Calculated properties

[LAK with a full core hole on r2SCAN geometries] amorphous-phase InGaZnO4, O atom (neighbours Ga at 1.82 Å (which has 4 O), In at 2.10 Å (4 O), In at 2.11 Å (6 O)), quenched sample no. 7, free of defects, convolved with a 1 eV broadening function, energies calibrated on the observed peak of ZnO (remark: not checked against measurements; a learned potential made the glass): peak cross-section of the O K-edge absorption (1st of 3 peaks) = 0.90 Mb, peak cross-section of the O K-edge absorption (2nd of 3 peaks) = 0.96 Mb, peak cross-section of the O K-edge absorption (3rd of 3 peaks) = 0.32 Mb